Calculations on the O<sub>Si</sub> defect in elemental silicon (Si) (spin magnetic moments of 0 and 1 μB in charge states 0 and -1, respectively) with HSE06 hybrid DFT (remark: it has rearranged away from the named sites) yield a mass-weighted displacement ΔQ between the charge states (0/-1) of 2.48 amu^½ Å and a largest displacement of an atom between the charge states (0/-1) of 0.21 Å.